DFT-LDA run on MgCdSi2P4 (space group I-4, No. 82), biaxial ε∥ = -1.2%, (001) plane finished: mean atomic volume = 20.4 Å^3/atom
PET-MAD-S 1.6 (machine-learned potential) run on WSiC2 (space group R3m, No. 160) finished: lowest ω_opt(Γ) (< 0 if imaginary) = 174.6 1/cm
HSE run on Cu2B2STe2Se (space group C2) finished: theoretical band gap Eg = 1.75 eV
HISS run on Ag4IClBr2 (space group I-4, No. 82) finished: elastic Debye temperature θD = 100.9 K
GGA-PBEsol run on SrAu4Sb (space group F-43m, No. 216) finished: a = 7.954 Å, volumetric mass density = 13.16 g/cm³, ⟨dNN⟩ = 2.972 Å
HSE run on Y2Au2Sn (space group Immm, No. 71), fixed Y2Pt2Sn cell finished: theoretical band gap Eg = 0.00 eV
GGA-PBEsol run on Hf2SeS (space group Imma, No. 74) finished: mean atomic volume = 18.0 Å^3/atom
PET-OMAD-S+D3(BJ) (machine-learned potential) run on Cu2SbPS8 (space group C2, No. 5) finished: mean atomic volume = 21.8 Å^3/atom